formula; symmetry; case; theory; average nearest-neighbor distance [Å]; film thickness measured between the outermost atomic centers [Å]; closest atom–atom distance [Å]
(010)-oriented monoclinic ScAl2In3N6 surface; C2/m; 14.1 Å film; GGA-PBEsol; 2.086; 12.88; 1.941
NiAs-type NiTe; P63/mmc; (11-20) surface, 4.0 Å film; GGA-PBEsol; 2.483; 2.475; 2.483
(001)-oriented monoclinic bismuth antimonide surface; P2/m; 19.2 Å film; GGA-PBEsol; 2.949; 15.83; 2.872
PtSn4; Ccce; (001) surface, 6.5 Å film; GGA-PBE; 2.681; 5.115; 2.655